Computed values

[transition-state theory on rev-vdW-DF2//r2SCAN+rVV10] clean W(110) surface, reaction [C4H9S]* + Zr(NMe2)4 → NMe2* + [C4H9S]Zr(NMe2)3 (Zr(NMe2)4 = tetrakis(dimethylamido)zirconium) at a full inhibitor layer of butanethiol (bound by BuSH → C4H9S* + ½ H2; 6.1 per nm²), 1.48 nm² supercell, gas pressure 10 Pa (remark: not checked against measurements; an inhibitor lifts off the surface, over an unknown barrier; from a constrained structure, not a true saddle; the final products' energy is unknown; with estimated vibrations): log10 of the net rate per site in s⁻¹, ignoring competing reactions (150 °C) = -98.5, log10 of the net rate per site in s⁻¹, ignoring competing reactions (250 °C) = -81.1, log10 of the net rate per site in s⁻¹, ignoring competing reactions (350 °C) = -69.2
[RPBE//r2SCAN+rVV10] clean Cu(111) surface, reaction C3H4F3S* → C3H4F3* + S* at a full inhibitor layer of CF3C2H4SH (bound by CF3C2H4SH → C3H4SF3* + ½ H2; 6.1 per nm²), simulation cell cross-section 1.48 nm² (remark: r2SCAN+rVV10 missed its lab check on layers' densities and losses; a structure isn't fully relaxed): activation barrier = 1.58 eV
[transition-state theory on optB88-vdW//r2SCAN+rVV10] amorphous SiO2 with 4.1 OH/nm², reaction O-[C3H9Si]* + SiH2I2 → O-SiH2I* + [C3H9Si]I at a full inhibitor layer of (dimethylamino)trimethylsilane (bound by SiMe3(NMe2) + H* → SiC3H9* + C2H7N; 2.8 per nm²), 1.45 nm² supercell, gas pressure 10 Pa (remark: not checked against measurements; one patch of a glass that a learned potential made; the slab has a lower form; with estimated vibrations): log10 of the rate constant of the reaction from the adsorbed state in s⁻¹ (400 °C) = -4.3
[transition-state theory on rev-vdW-DF2//r2SCAN+rVV10] clean TiN(100), tricarbonyl(trimethylenemethane)ruthenium adsorbed on a full inhibitor layer of phenylphosphonic acid (bound by PhPO3H2 → PC6H6O3* + ½ H2; 4.5 per nm²), 1.78 nm² supercell, gas pressure 10 Pa (remark: not checked against measurements; its electronic state is in doubt; with estimated vibrations): log10 of the equilibrium fractional coverage by the intact molecule, ignoring reactions (250 °C) = -11.2
[transition-state theory on r2SCAN+rVV10] clean Ru(0001) surface, bis(cyclopentadienyl)dimethylhafnium adsorbed on a full inhibitor layer of (dimethylamino)trimethylsilane (bound by SiMe3(NMe2) → SiC5H14N* + ½ H2; 1.9 per nm²), less one molecule per cell,, 1.57 nm² supercell, gas pressure 10 Pa (remark: not checked against measurements; the inhibitors move aside, over an unknown barrier; with estimated vibrations): log10 of the equilibrium fractional coverage by the intact molecule, ignoring reactions (250 °C) = 0.0
[transition-state theory on optB88-vdW//r2SCAN+rVV10] amorphous HfO2 with 6.7 OH/nm², reaction HfCl4 → HfCl3* + Cl* at a full inhibitor layer of methanethiol (bound by MeSH + OH* → CH3S* + H2O; 3.3 per nm²), 1.19 nm² supercell, gas pressure 10 Pa (remark: not checked against measurements; from a constrained structure, not a true saddle; one patch of a glass that a learned potential made; the constraint may raise the top; with estimated vibrations): log10 of the rate constant of the reaction from the adsorbed state in s⁻¹ (250 °C) = 2.9